rev-vdW-DF2 run on reaction H2* → 2 H* on Al/Co-terminated CoAl(110) precovered with 3.3 N(CH3)2 per nm², A = 0.91 nm² (remark: this method missed its lab check on clean surfaces' barriers; the saddle is mainly another motion than the bond's breaking; the clean surface's value is doubtful) finished: transition-state destabilization relative to the clean surface, both energies referenced to the gas (positive = less stable) = 0.01 eV
r2SCAN run on NiSi in Pnma, N-N pair (N off-centre on a vacant Ni site), MnP type structure, 96-site supercell, 3.08 Å apart, on lattice sites 3.34 Å apart, sharing 1 host neighbour, each N beside 3 Si and 1 Ni (remark: not checked against measurements; may include binding to the vacancy beside N; the interaction reaches far, so further shells and periodic images may matter) finished: binding energy (positive for attraction) = -0.372 eV
r2SCAN run on a-InGaZnO (In:Ga:Zn = 2:1:3), O atom (bonded to 2 In and 2 Zn at 2.06 to 2.17 Å), melt-quench model no. 7, without defects (remark: such values missed their lab check; a learned potential made the glass) finished: nuclear quadrupole coupling constant C_Q of ¹⁷O = 3.37 MHz, electric field gradient asymmetry parameter = 0.20
r2SCAN ΔSCF run on sandwich of non-crystalline HfO2 between TiN(111) slabs (oxygen content raised by 5.2 atoms per nm²), O atom (bonded to 2 Hf at 2.06 to 2.33 Å and 3 Ti at 2.22 to 2.36 Å; 1.4 Å outside the electrode's outer plane) in a stack (remark: atoms' shifts narrowly missed their lab check; one small model of the interface; the stack has a lower, rebuilt form; the oxide's binding energies are probably too high) finished: O 1s XPS peak position in binding energy (EF = 0, calibrated to one measured peak) = 531.99 eV
HSE06-D3(BJ)//r2SCAN+rVV10 run on H-passivated Ge(001)-(2×1), reaction H* + H* → H2(g) (recombinative desorption) at facing atoms of two dimer rows (Ge-H and Sn-H), surface supercell of 2.56 nm² (remark: r2SCAN+rVV10 missed its lab check on barriers) finished: barrier height = 1.80 eV, reverse reaction barrier relative to the adsorbed product state = 0.46 eV
PBEsol on HSE06 geometries run on monoclinic zirconium(IV) oxide, Ta-Sr pair (Ta_Zr–Sr_Zr), charge -2, spin 1/2, about C1 symmetry, nucleus: Sr with 7 O at 2.29 to 2.48 Å, part of the defect, 3.36 Å from the atom with the most spin (remark: the isotropic part lacks core polarization) finished: isotropic HFC of ⁸⁷Sr = 0.20 MHz, axial part (A∥ − A_iso)/2 of the ⁸⁷Sr hyperfine interaction = -0.13 MHz
DD-r2SCAN run on α-Al2O3 in R-3c, F on O's site, net spin 1 μB at charge 0 and 0 μB at charge -1 (remark: one charge is never the lowest (negative U); it has rearranged away from the named sites) finished: mass-weighted displacement ΔQ between charge states 0 and -1 = 5.63 amu^½ Å, maximum ionic displacement between the 0 and -1 charge states = 0.90 Å
LAK on r2SCAN geometries run on amorphous In-Ga-Zn oxide (In:Ga:Zn = 1:1:4), O atom (bonded to 1 Ga and 3 Zn; 2.76 Å from the defect) at an O vacancy (charge +2; the missing O was bonded to 1 Ga and 2 Zn; nearest metals Zn at 2.1 Å, Zn at 2.3 Å, Ga at 2.9 Å, Zn at 3.1 Å and Zn at 3.2 Å) (remark: such values missed their lab check; a learned potential made the glass) finished: nuclear quadrupole coupling constant C_Q of ¹⁷O = 3.64 MHz